Relaxed structures from a DFT study of a free-standing (100) film of 6 cation layers cut from polar orthorhombic (Pca21) ZrO2; polar axis c, 1×2 cell, bare, doped with 2 Sc for Zr and 1 O vacancy per 51 Å² cell

They can include metastable forms, forms that only their symmetry keeps from distorting, and reference structures, such as a clean host or a free molecule. Many lattices were held, and may come from another functional. Learned potentials proposed many of the starting structures, and made any amorphous part.

A film (47 O, 2 Sc and 22 Zr atoms), relaxed in r2SCAN+rVV10:
71
Lattice="5.0622 0 0 0 10.1693 0 0 0 29.3" pbc="T T F"
O 2.492 2.479 6.987
O 2.486 7.558 6.993
O 0.005 0.075 7.141
O 0.002 5.157 7.152
Zr 1.293 3.757 7.925
Zr 1.289 8.843 7.923
Zr 3.754 1.27 8.064
Zr 3.75 6.354 8.072
O 4.869 2.79 8.804
O 4.861 7.879 8.799
O 2.431 5.036 9.018
O 2.434 10.122 9.006
O 2.428 2.505 9.594
O 2.422 7.59 9.602
O 4.844 0.313 9.861
O 4.839 5.405 9.876
Zr 3.736 3.77 10.538
Zr 3.737 8.855 10.535
Zr 1.311 1.243 10.79
Zr 1.313 6.326 10.804
O 0.269 8.016 11.449
O 0.272 2.935 11.45
O 2.667 5.049 11.794
O 2.664 10.135 11.777
O 2.679 2.514 12.186
O 2.674 7.595 12.201
O 0.275 0.411 12.549
O 0.277 5.501 12.572
Zr 1.338 3.768 13.185
Zr 1.328 8.853 13.183
Zr 3.72 1.231 13.458
Zr 3.719 6.318 13.48
O 4.769 2.97 14.091
O 4.757 8.058 14.09
O 2.373 5.049 14.494
O 2.375 10.134 14.462
O 2.374 2.51 14.81
O 2.361 7.593 14.837
O 4.765 0.429 15.199
O 4.764 5.523 15.235
Zr 3.736 3.769 15.832
Zr 3.724 8.856 15.829
Zr 1.313 1.244 16.108
Zr 1.328 6.306 16.147
O 0.302 2.976 16.744
O 0.287 8.04 16.751
O 2.667 10.15 17.09
O 2.696 5.066 17.151
O 2.717 2.536 17.461
O 2.712 7.606 17.503
O 0.25 0.367 17.821
O 0.284 5.503 17.909
Zr 1.422 3.83 18.515
Zr 1.341 8.855 18.457
Zr 3.717 1.223 18.723
Zr 3.694 6.293 18.85
O 4.991 2.79 19.443
O 4.905 7.921 19.544
O 2.326 0.035 19.646
O 2.434 5.035 19.807
O 2.515 2.516 20.158
O 2.397 7.698 20.204
O 4.724 0.355 20.486
O 4.78 5.445 20.566
Sc 3.985 3.703 20.949
Sc 0.768 6.941 21.114
Zr 1.196 1.398 21.244
Zr 3.499 9.127 21.255
O 0.139 2.764 22.169
O 2.278 0.115 22.313
O 4.729 8 22.285

A film (47 O, 2 Sc and 22 Zr atoms), relaxed in r2SCAN+rVV10:
71
Lattice="5.0622 0 0 0 10.1693 0 0 0 29.4" pbc="T T F"
O 2.494 2.501 7.016
O 2.494 7.589 7.026
O 0.006 0.096 7.174
O 0.007 5.184 7.174
Zr 1.296 3.784 7.95
Zr 1.293 8.87 7.956
Zr 3.756 1.295 8.096
Zr 3.758 6.38 8.1
O 4.874 2.813 8.83
O 4.872 7.9 8.84
O 2.44 5.062 9.035
O 2.437 10.148 9.041
O 2.433 2.53 9.624
O 2.43 7.616 9.637
O 4.848 0.336 9.893
O 4.85 5.422 9.894
Zr 3.741 3.796 10.564
Zr 3.74 8.883 10.571
Zr 1.316 1.269 10.82
Zr 1.314 6.353 10.829
O 0.275 2.957 11.478
O 0.261 8.033 11.495
O 2.665 5.076 11.803
O 2.663 10.16 11.811
O 2.684 2.539 12.218
O 2.67 7.623 12.24
O 0.272 0.433 12.581
O 0.273 5.518 12.59
Zr 1.342 3.796 13.211
Zr 1.325 8.882 13.221
Zr 3.725 1.26 13.494
Zr 3.736 6.355 13.504
O 4.777 2.988 14.119
O 4.766 8.084 14.144
O 2.373 0 14.499
O 2.391 5.086 14.488
O 2.371 2.542 14.845
O 2.358 7.633 14.88
O 4.768 0.452 15.245
O 4.783 5.54 15.261
Zr 3.732 3.804 15.851
Zr 3.704 8.899 15.881
Zr 1.326 1.262 16.148
Zr 1.342 6.339 16.171
O 0.305 3.015 16.79
O 0.221 8.032 16.844
O 2.653 0.003 17.135
O 2.681 5.079 17.112
O 2.721 2.555 17.497
O 2.653 7.628 17.547
O 0.248 0.434 17.873
O 0.314 5.551 17.968
Zr 1.405 3.827 18.497
Zr 1.273 8.874 18.542
Zr 3.759 1.312 18.802
Zr 3.825 6.492 18.855
O 4.963 2.914 19.506
O 4.75 8.155 19.564
O 2.282 0.116 19.68
O 2.518 5.12 19.71
O 2.49 2.621 20.244
O 2.302 7.695 20.281
O 4.659 0.47 20.573
O 4.841 5.598 20.687
Sc 3.314 9.268 21.071
Sc 1.582 6.084 21.225
Zr 1.147 1.456 21.314
Zr 3.839 3.912 21.258
O 2.162 0.101 22.308
O 0.055 2.805 22.285
O 2.591 4.928 22.384

A film (47 O, 2 Sc and 22 Zr atoms), relaxed in r2SCAN+rVV10:
71
Lattice="5.0622 0 0 0 10.1693 0 0 0 29.5" pbc="T T F"
O 3.372 2.516 7.021
O 3.368 7.594 7.023
O 0.668 5.025 7.228
O 0.671 10.109 7.211
Zr 2.132 3.772 7.937
Zr 2.128 8.855 7.933
Zr 4.541 1.261 8.128
Zr 4.536 6.346 8.142
O 0.891 2.528 8.797
O 0.888 7.613 8.801
O 3.027 0.139 9.064
O 3.019 5.224 9.081
O 3.325 2.698 9.656
O 3.323 7.781 9.652
O 0.373 0.302 9.956
O 0.362 5.393 9.982
Zr 1.877 1.564 10.57
Zr 1.881 6.647 10.577
Zr 4.182 4.114 10.905
Zr 4.188 9.201 10.886
O 0.616 2.836 11.483
O 0.618 7.922 11.476
O 2.656 0.103 11.847
O 2.647 5.189 11.871
O 3.025 2.633 12.292
O 3.03 7.714 12.293
O 5.056 4.995 12.707
O 0.009 10.097 12.668
Zr 1.521 8.811 13.243
Zr 1.524 3.722 13.259
Zr 3.798 1.185 13.594
Zr 3.788 6.269 13.616
O 0.24 2.47 14.176
O 0.248 7.544 14.166
O 2.279 0.106 14.553
O 2.261 5.188 14.592
O 2.654 2.662 14.97
O 2.66 7.747 14.953
O 4.703 0.28 15.343
O 4.667 5.394 15.417
Zr 1.131 1.571 15.937
Zr 1.144 6.666 15.94
Zr 3.401 4.119 16.321
Zr 3.428 9.197 16.268
O 4.89 2.799 16.903
O 4.921 7.911 16.87
O 1.945 0.114 17.213
O 1.844 5.187 17.275
O 2.265 2.646 17.646
O 2.262 7.709 17.65
O 4.398 10.151 17.99
O 4.223 4.974 18.132
Zr 0.771 3.762 18.641
Zr 0.756 8.807 18.618
Zr 3.122 1.22 18.905
Zr 2.914 6.239 19.055
O 4.368 7.689 19.599
O 4.519 2.615 19.702
O 1.722 0.052 19.788
O 1.358 5.212 19.915
O 2 2.554 20.369
O 1.804 7.723 20.353
O 4.183 0.256 20.655
O 3.793 5.417 20.869
Sc 0.189 6.716 21.144
Sc 3.522 3.541 21.249
Zr 0.691 1.303 21.393
Zr 2.982 9.035 21.434
O 4.776 2.669 22.419
O 4.279 7.914 22.354
O 1.807 0.08 22.479

A film (47 O, 2 Sc and 22 Zr atoms), relaxed in r2SCAN+rVV10:
71
Lattice="5.0622 0 0 0 10.1693 0 0 0 29.3" pbc="T T F"
O 2.625 2.482 7.011
O 2.609 7.55 7.019
O 0.134 0.076 7.164
O 0.128 5.154 7.191
Zr 1.414 8.839 7.947
Zr 1.424 3.752 7.955
Zr 3.882 1.268 8.089
Zr 3.873 6.353 8.105
O 4.999 2.788 8.837
O 4.979 7.885 8.821
O 2.562 10.12 9.025
O 2.554 5.035 9.055
O 2.556 2.504 9.613
O 2.54 7.59 9.626
O 4.968 0.313 9.883
O 4.958 5.414 9.92
Zr 3.862 3.767 10.566
Zr 3.858 8.854 10.559
Zr 1.433 1.247 10.811
Zr 1.446 6.323 10.837
O 0.411 2.951 11.48
O 0.395 8.017 11.47
O 2.797 5.048 11.829
O 2.781 10.134 11.793
O 2.822 2.519 12.197
O 2.806 7.592 12.219
O 0.395 0.417 12.562
O 0.416 5.522 12.633
Zr 1.484 3.775 13.208
Zr 1.44 8.848 13.195
Zr 3.847 1.231 13.478
Zr 3.852 6.339 13.526
O 4.919 2.972 14.131
O 4.844 8.101 14.112
O 2.52 5.051 14.539
O 2.476 10.151 14.464
O 2.499 2.521 14.799
O 2.432 7.602 14.831
O 4.868 0.467 15.228
O 4.894 5.55 15.333
Zr 3.87 3.754 15.848
Zr 3.771 8.901 15.84
Zr 1.428 1.304 16.123
Zr 1.494 6.302 16.209
O 0.484 3.082 16.822
O 0.206 7.916 16.837
O 2.724 0.029 17.094
O 2.931 5.071 17.186
O 2.905 2.547 17.431
O 2.669 7.718 17.394
O 0.315 0.413 17.794
O 0.756 5.67 18.211
Sc 3.975 6.484 18.35
Sc 1.601 3.822 18.457
Zr 1.352 8.913 18.479
Zr 3.855 1.305 18.755
O 4.747 8.064 19.429
O 0.182 2.774 19.536
O 2.427 0.146 19.624
O 2.738 2.706 20.199
O 3.88 5.593 20.158
O 2.145 7.842 20.208
O 4.872 0.307 20.482
Zr 0.573 6.694 20.842
Zr 4.364 3.781 21.058
Zr 1.365 1.391 21.204
Zr 3.533 9.086 21.162
O 1.039 4.848 21.306
O 4.655 7.757 22.149
O 2.408 0.111 22.273
O 0.113 2.468 22.289

A film (47 O, 2 Sc and 22 Zr atoms), relaxed in r2SCAN+rVV10:
71
Lattice="5.0622 0 0 0 10.1693 0 0 0 29.2" pbc="T T F"
O 2.516 2.446 6.984
O 2.504 7.512 6.989
O 0.026 0.037 7.13
O 0.021 5.115 7.157
Zr 1.315 3.717 7.927
Zr 1.308 8.803 7.915
Zr 3.777 1.23 8.057
Zr 3.768 6.315 8.074
O 4.894 2.747 8.81
O 4.879 7.841 8.792
O 2.449 4.999 9.026
O 2.456 10.083 8.99
O 2.448 2.468 9.587
O 2.44 7.552 9.597
O 4.865 0.269 9.846
O 4.859 5.367 9.882
Zr 3.752 3.732 10.538
Zr 3.758 8.814 10.529
Zr 1.325 1.207 10.778
Zr 1.343 6.283 10.803
O 0.294 7.974 11.443
O 0.286 2.898 11.46
O 2.69 5.008 11.805
O 2.673 10.096 11.753
O 2.695 2.479 12.173
O 2.71 7.555 12.192
O 0.28 0.365 12.526
O 0.305 5.472 12.58
Zr 1.356 3.734 13.185
Zr 1.348 8.81 13.164
Zr 3.745 1.202 13.441
Zr 3.758 6.291 13.499
O 4.795 2.924 14.106
O 4.778 8.028 14.101
O 2.379 10.121 14.424
O 2.403 5.022 14.523
O 2.368 2.495 14.777
O 2.358 7.579 14.81
O 4.771 0.381 15.181
O 4.809 5.482 15.258
Zr 3.719 3.746 15.835
Zr 3.705 8.837 15.813
Zr 1.327 1.219 16.064
Zr 1.412 6.249 16.181
O 0.237 2.89 16.799
O 0.128 7.867 16.87
O 2.623 10.127 17.036
O 2.85 5.042 17.232
O 2.681 2.484 17.379
O 2.621 7.648 17.41
O 0.208 0.34 17.793
O 0.539 5.502 17.935
Sc 1.3 3.706 18.35
Sc 4.001 6.542 18.428
Zr 1.35 8.899 18.466
Zr 3.762 1.33 18.677
O 4.916 2.84 19.537
O 4.9 8.007 19.545
O 2.364 0.143 19.597
O 2.407 2.759 20.091
O 2.316 7.758 20.183
O 4.485 5.52 20.263
O 4.752 0.37 20.493
Zr 3.707 3.925 21.12
Zr 0.826 6.714 21.105
Zr 1.1 1.544 21.202
Zr 3.502 9.141 21.2
O 2.079 5.17 21.595
O 2.273 0.242 22.187
O 4.94 2.801 22.208
O 4.75 7.899 22.216

A film (47 O, 2 Sc and 22 Zr atoms), relaxed in r2SCAN+rVV10:
71
Lattice="5.0622 0 0 0 10.1693 0 0 0 29.2" pbc="T T F"
O 2.52 2.503 6.993
O 2.5 7.562 7
O 0.027 0.091 7.137
O 0.018 5.167 7.172
Zr 1.317 3.77 7.938
Zr 1.306 8.856 7.924
Zr 3.779 1.284 8.067
Zr 3.765 6.368 8.087
O 4.899 2.798 8.824
O 4.873 7.898 8.8
O 2.446 5.052 9.044
O 2.456 10.137 8.996
O 2.452 2.522 9.594
O 2.434 7.607 9.607
O 4.865 0.322 9.852
O 4.854 5.427 9.899
Zr 3.755 8.868 10.537
Zr 3.752 3.786 10.551
Zr 1.324 1.263 10.783
Zr 1.343 6.337 10.82
O 0.289 2.956 11.47
O 0.29 8.027 11.453
O 2.694 5.063 11.827
O 2.67 10.151 11.76
O 2.696 2.533 12.177
O 2.708 7.612 12.2
O 0.28 0.422 12.526
O 0.308 5.529 12.598
Zr 1.359 3.784 13.199
Zr 1.341 8.867 13.168
Zr 3.747 1.259 13.449
Zr 3.752 6.341 13.508
O 4.789 2.987 14.109
O 4.772 8.077 14.112
O 2.385 0.002 14.431
O 2.391 5.076 14.554
O 2.38 2.547 14.78
O 2.335 7.635 14.806
O 4.789 0.425 15.17
O 4.791 5.544 15.266
Zr 3.692 8.898 15.804
Zr 3.727 3.796 15.852
Zr 1.335 1.268 16.081
Zr 1.405 6.3 16.179
O 0.296 2.991 16.754
O 0.059 7.863 16.914
O 2.669 0.033 17.045
O 2.847 5.117 17.281
O 2.72 2.545 17.39
O 2.598 7.701 17.374
O 0.239 0.433 17.775
O 0.495 5.529 17.924
Sc 1.318 3.73 18.361
Sc 1.374 9.021 18.417
Zr 4.006 6.693 18.469
Zr 3.755 1.317 18.686
O 4.917 2.885 19.49
O 2.399 0.115 19.636
O 5.039 8.042 19.575
O 2.441 2.73 20.112
O 2.515 7.618 20.112
O 4.583 5.543 20.273
O 4.781 0.388 20.492
Zr 3.816 3.884 21.09
Zr 0.969 6.699 21.102
Zr 1.21 1.447 21.21
Zr 3.6 9.089 21.173
O 2.175 5.139 21.575
O 2.34 0.134 22.207
O 5.031 2.759 22.174
O 4.879 7.889 22.205

A film (47 O, 2 Sc and 22 Zr atoms), relaxed in r2SCAN+rVV10:
71
Lattice="5.0622 0 0 0 10.1693 0 0 0 29.2" pbc="T T F"
O 4.948 0.45 6.996
O 2.376 2.888 7.013
O 4.992 5.602 7.03
O 2.548 8.088 7.321
Zr 1.152 4.264 7.895
Zr 3.665 1.702 7.99
Zr 1.162 9.441 7.973
Zr 3.79 6.769 8.184
O 4.896 3.059 8.722
O 2.442 5.415 8.966
O 0.156 8.042 8.974
O 2.581 0.259 9.06
O 0.078 0.447 9.607
O 4.982 5.454 9.622
O 2.534 2.79 9.666
O 2.953 7.665 10.195
Zr 3.835 4.066 10.611
Zr 1.297 6.503 10.668
Zr 4.129 9.24 10.699
Zr 1.489 1.415 10.775
O 0.221 2.94 11.382
O 0.548 8.11 11.591
O 2.657 0.017 11.814
O 2.564 5.316 11.771
O 0.052 5.397 12.236
O 0.092 0.404 12.257
O 2.616 2.653 12.253
Zr 1.19 3.92 13.138
Zr 3.654 1.257 13.43
Sc 1.011 9.091 13.406
Sc 3.694 6.236 13.474
O 4.479 8.02 13.909
O 4.843 2.838 14.075
O 2.353 4.997 14.445
O 2.381 0.005 14.466
O 2.166 7.569 14.622
O 2.442 2.465 14.872
O 4.893 0.201 14.957
O 4.827 5.36 14.959
Zr 3.605 8.769 15.666
Zr 3.714 3.758 15.794
Zr 1.31 1.182 16.047
Zr 1.293 6.256 15.982
O 0.166 7.936 16.6
O 0.197 2.834 16.709
O 2.62 5.016 17.023
O 2.649 10.094 17.019
O 2.584 7.53 17.361
O 2.591 2.463 17.517
O 0.2 0.297 17.718
O 0.159 5.353 17.665
Zr 1.224 3.727 18.444
Zr 1.235 8.802 18.367
Zr 3.671 6.242 18.631
Zr 3.676 1.14 18.678
O 4.784 7.855 19.302
O 4.831 2.719 19.391
O 2.396 4.969 19.599
O 2.344 10.048 19.597
O 2.372 7.493 20.151
O 2.411 2.406 20.256
O 4.86 5.211 20.327
O 4.796 0.152 20.398
Zr 3.724 3.724 21.148
Zr 3.68 8.804 21.117
Zr 1.225 1.128 21.28
Zr 1.246 6.211 21.25
O 4.993 7.586 22.021
O 5.023 2.531 22.09
O 2.465 4.961 22.201
O 2.416 9.994 22.204

A film (47 O, 2 Sc and 22 Zr atoms), relaxed in r2SCAN+rVV10:
71
Lattice="5.0622 0 0 0 10.1693 0 0 0 29.2" pbc="T T F"
O 4.98 0.285 6.998
O 2.396 2.723 6.996
O 5.027 5.439 7.071
O 2.573 7.933 7.349
Zr 1.194 4.09 7.92
Zr 3.691 1.541 7.976
Zr 1.188 9.283 7.997
Zr 3.818 6.607 8.213
O 4.892 2.913 8.718
O 2.459 5.264 8.995
O 0.165 7.9 8.992
O 2.626 0.1 9.091
O 0.108 0.313 9.601
O 2.52 2.647 9.617
O 4.993 5.314 9.671
O 2.963 7.526 10.22
Zr 3.828 3.884 10.602
Zr 1.307 6.358 10.71
Zr 4.098 9.13 10.685
Zr 1.508 1.282 10.785
O 0.287 2.854 11.373
O 0.55 8.016 11.598
O 2.648 5.184 11.773
O 2.591 9.973 11.841
O 0.062 0.326 12.229
O 2.685 2.523 12.182
O 0.169 5.339 12.312
Zr 1.298 3.773 13.131
Zr 1.069 9.105 13.392
Sc 3.715 1.266 13.453
Sc 3.762 6.148 13.469
O 4.559 7.954 13.922
O 4.854 2.85 14.076
O 2.36 4.975 14.444
O 2.467 10.138 14.487
O 2.214 7.555 14.588
O 2.424 2.458 14.816
O 5.01 0.117 14.917
O 4.803 5.386 15.053
Zr 3.663 8.732 15.676
Zr 3.744 3.703 15.767
Zr 1.378 1.158 16.044
Zr 1.344 6.212 15.983
O 0.248 7.929 16.591
O 0.244 2.808 16.705
O 2.678 4.976 17.03
O 2.723 10.065 17.018
O 2.656 7.499 17.34
O 2.649 2.424 17.481
O 0.265 0.275 17.709
O 0.247 5.354 17.703
Zr 1.29 3.695 18.431
Zr 1.296 8.769 18.359
Zr 3.726 6.208 18.632
Zr 3.74 1.115 18.671
O 4.828 7.844 19.287
O 4.875 2.712 19.379
O 2.445 4.94 19.605
O 2.401 10.026 19.587
O 2.422 7.468 20.139
O 2.458 2.383 20.232
O 4.898 5.202 20.348
O 4.851 0.136 20.388
Zr 3.772 3.701 21.142
Zr 3.735 8.783 21.104
Zr 1.281 1.105 21.271
Zr 1.301 6.187 21.252
O 5.053 7.576 22.013
O 0.014 2.507 22.079
O 2.513 4.933 22.204
O 2.474 9.975 22.194

A film (47 O, 2 Sc and 22 Zr atoms), relaxed in r2SCAN+rVV10:
71
Lattice="5.0622 0 0 0 10.1693 0 0 0 29.2" pbc="T T F"
O 4.995 0.343 6.989
O 2.406 2.775 6.987
O 5.041 5.486 7.061
O 2.601 7.998 7.336
Zr 1.207 4.138 7.917
Zr 3.703 1.594 7.965
Zr 1.207 9.34 7.984
Zr 3.837 6.661 8.196
O 4.9 2.965 8.717
O 2.463 5.336 8.977
O 0.201 7.938 8.98
O 2.631 0.169 9.07
O 0.122 0.359 9.597
O 2.518 2.724 9.61
O 4.998 5.362 9.659
O 2.99 7.585 10.212
Zr 3.844 3.936 10.602
Zr 1.316 6.428 10.674
Zr 4.148 9.171 10.691
Zr 1.522 1.345 10.774
O 0.272 2.881 11.366
O 0.586 8.06 11.579
O 2.638 5.265 11.778
O 2.675 10.091 11.826
O 0.124 0.358 12.244
O 2.703 2.571 12.179
O 0.134 5.389 12.291
Sc 1.262 3.802 13.071
Zr 3.714 1.256 13.422
Sc 1.081 9.083 13.366
Zr 3.732 6.153 13.471
O 4.523 7.973 13.868
O 4.848 2.853 14.076
O 2.349 4.939 14.452
O 2.452 10.118 14.461
O 2.235 7.503 14.599
O 4.96 0.15 14.941
O 2.469 2.397 14.852
O 4.774 5.415 15.059
Zr 3.666 8.737 15.665
Zr 3.746 3.667 15.775
Zr 1.362 1.131 16.038
Zr 1.366 6.195 16.004
O 0.255 7.924 16.567
O 0.262 2.805 16.707
O 2.697 4.957 17.043
O 2.711 10.042 17.014
O 2.654 7.475 17.345
O 2.658 2.408 17.496
O 0.261 0.26 17.719
O 0.26 5.345 17.707
Zr 1.294 3.674 18.439
Zr 1.295 8.752 18.354
Zr 3.728 6.186 18.639
Zr 3.736 1.095 18.679
O 4.825 7.83 19.28
O 4.88 2.689 19.384
O 2.45 4.916 19.615
O 2.398 10 19.59
O 2.424 7.441 20.143
O 2.464 2.356 20.243
O 4.847 0.117 20.398
O 4.904 5.179 20.35
Zr 3.779 3.677 21.148
Zr 3.737 8.758 21.105
Zr 1.284 1.079 21.277
Zr 1.309 6.159 21.259
O 5.056 7.55 22.01
O 0.022 2.485 22.085
O 2.522 4.907 22.213
O 2.474 9.945 22.198

A film (47 O, 2 Sc and 22 Zr atoms), relaxed in r2SCAN+rVV10:
71
Lattice="5.0622 0 0 0 10.1693 0 0 0 29.4" pbc="T T F"
O 4.958 0.858 7.012
O 4.92 5.844 7.056
O 2.36 8.249 7.181
O 2.391 3.208 7.275
Zr 1.134 9.738 7.901
Zr 1.113 4.632 8.003
Zr 3.668 7.065 8.121
Zr 3.712 1.987 8.16
O 4.931 8.495 8.746
O 4.973 3.379 8.931
O 2.594 0.465 8.991
O 2.562 5.552 9.118
O 0.065 0.757 9.632
O 0.036 5.853 9.686
O 2.704 7.975 9.913
O 2.685 2.901 10.046
Zr 3.973 9.466 10.522
Zr 3.94 4.437 10.629
Zr 1.366 1.702 10.929
Zr 1.454 6.736 10.907
O 0.207 8.237 11.45
O 5.04 3.062 11.645
O 2.558 0.198 11.764
O 2.462 5.175 11.92
O 0.017 0.42 12.2
O 4.993 5.574 12.309
O 2.413 7.69 12.608
O 2.1 2.467 12.916
Zr 1.129 9.165 13.247
Zr 3.728 1.321 13.404
Zr 0.938 4.102 13.39
Zr 3.561 6.362 13.649
O 4.865 7.937 14.106
O 4.513 2.932 14.26
O 2.543 0.074 14.519
O 2.425 4.891 14.63
O 0.015 0.213 14.822
O 5.008 5.341 15.001
O 2.614 7.458 15.256
Zr 3.976 8.915 15.853
Sc 4.065 3.843 16.114
Sc 1.401 0.941 16.195
Zr 1.443 6.119 16.289
O 0.538 2.686 16.611
O 0.134 7.655 16.838
O 2.605 9.739 17.159
O 2.68 4.784 17.25
O 2.819 2.154 17.414
O 0.092 10.149 17.512
O 0.139 4.979 17.737
O 2.405 7.155 17.968
Zr 1.384 3.387 18.42
Zr 1.157 8.626 18.551
Zr 3.71 0.833 18.721
Zr 3.708 5.906 18.906
O 4.93 2.398 19.335
O 4.943 7.427 19.548
O 2.521 9.645 19.718
O 2.405 4.59 19.793
O 2.508 2.017 20.208
O 5.05 9.885 20.264
O 4.891 4.876 20.562
O 2.656 7.01 20.666
Zr 3.811 3.319 21.222
Zr 1.404 0.72 21.309
Zr 3.919 8.42 21.3
Zr 1.37 5.762 21.506
O 0.059 2.057 22.071
O 0.166 7.269 22.264
O 2.669 9.736 22.3
O 2.541 4.396 22.388
